Formula, Space group, Case, Functional, Result
TiAs, #187, biaxially strained by -1% in the (0001) plane, LDA, density of states within about 0.2 eV of the Fermi energy 1.024 states/eV per atom; Fermi velocity averaged over the Fermi surface 2.343 10⁵ m/s; spin polarization near the Fermi level -13.58 %; largest local spin magnetic moment μ_spin 0.615 Bohr magnetons; strain energy 1.924 meV/atom; direction-averaged in-plane stress σip (positive for tension) -1.613 GPa
NiSnSb, #216, -, WC, density of states within about 0.2 eV of the Fermi energy 0.638 states/eV per atom; Fermi velocity averaged over the Fermi surface 6.534 10⁵ m/s
IrMnSrP2, #119, -, LDA, density of states within about 0.2 eV of the Fermi energy 0.523 states/eV per atom
Nb2WC3, #38, -, HSE06, density of states within about 0.2 eV of the Fermi energy 0.415 states/eV per atom
Heusler Co2FeGe, #225, "+2.4% [110] uniaxial strain, lateral dimensions fixed", PBEsol, density of states within about 0.2 eV of the Fermi energy 1.120 states/eV per atom; Fermi velocity averaged over the Fermi surface 2.140 10⁵ m/s; spin polarization near the Fermi level -66.07 %; largest local spin magnetic moment μ_spin 2.833 Bohr magnetons; strain energy 6.413 meV/atom; axial stress under uniaxial loading (tensile positive) 7.588 GPa
SnAg3, #139, -, optB88-vdW, density of states within about 0.2 eV of the Fermi energy 0.328 states/eV per atom; Fermi velocity averaged over the Fermi surface 8.609 10⁵ m/s
PdRuYSi2, #119, -, r2SCAN+SOC, density of states within about 0.2 eV of the Fermi energy 0.430 states/eV per atom
InCuAuZr, #216, -, BEEF-vdW, density of states within about 0.2 eV of the Fermi energy 0.393 states/eV per atom; Fermi velocity averaged over the Fermi surface 6.040 10⁵ m/s; orientationally averaged unscreened plasma frequency 4.749 eV; ρ0λ averaged over transport directions 14.37 10⁻¹⁶ Ω m²
eta-AuSn4, Ccce, +0.8% uniaxial strain along [001], MS0, density of states within about 0.2 eV of the Fermi energy 0.422 states/eV per atom
LaY2Cd, Pmm2, on the lattice of LaY2In, HISS+SOC, density of states within about 0.2 eV of the Fermi energy 0.930 states/eV per atom; Fermi velocity averaged over the Fermi surface 2.478 10⁵ m/s
VZrCN, P4/nmm, on the lattice of VTiCN, BEEF-vdW, density of states within about 0.2 eV of the Fermi energy 0.442 states/eV per atom
NiRhAg4, #97, -, PBEsol, density of states within about 0.2 eV of the Fermi energy 0.659 states/eV per atom; spin polarization near the Fermi level -24.60 %; elastic stiffness constant C11 139.5 GPa; elastic stiffness constant C12 144.2 GPa; elastic stiffness constant C13 102.6 GPa; elastic stiffness constant C33 219.8 GPa
Ti2HfC, P63/mmc, -, HSE06, density of states within about 0.2 eV of the Fermi energy 0.423 states/eV per atom; VRH shear modulus G 81.84 GPa; E_VRH 206.5 GPa; elastic stiffness constant C11 291.3 GPa; elastic stiffness constant C12 110.4 GPa; elastic stiffness constant C13 65.25 GPa
InAu3Sb2, #139, -, r2SCAN, density of states within about 0.2 eV of the Fermi energy 0.383 states/eV per atom
KTiF2Cl2, P4/mmm, -, PBEsol, density of states within about 0.2 eV of the Fermi energy 0.407 states/eV per atom; spin polarization near the Fermi level 99.89 %; VRH shear modulus G 25.16 GPa; E_VRH 64.81 GPa; elastic stiffness constant C11 152.9 GPa; elastic stiffness constant C12 15.14 GPa
Mo5Al, #65, -, WC, density of states within about 0.2 eV of the Fermi energy 0.813 states/eV per atom